DFT results

MACE-MPA-0 (machine-learned potential) run on CoMoNb2 (P4/mmm) (remark: without LO-TO splitting) finished: maximum zone-center phonon frequency (no LO-TO splitting) = 217 cm-1
EAM (force field) run on Pt2Cu4Al (C2/m) (remark: doubtful: it relaxed to a cell whose proportions differ from the given one's by over 8%; without LO-TO splitting) finished: maximum zone-center phonon frequency (no LO-TO splitting) = 298 cm-1